Computed values

K2CuVS4 (Fddd), phosphorus on the sulfur site, 1 out of 16 / GGA-PBEsol / energy of substitution 2.29 eV
LaY5Sb6 (C2/m), samarium on the yttrium site (site 3 of 3), 1 out of 15 / GGA-PBEsol / energy of substitution 0.43 eV